| Formula | Symmetry | System | Method | Remark | ΔEf relative to the most stable F site [eV] |
|---|---|---|---|---|---|
| aluminum | Fm-3m | vacancy-F pair (Vac(Al)–F(i)) | PBEsol | not checked against measurements | 0.00 |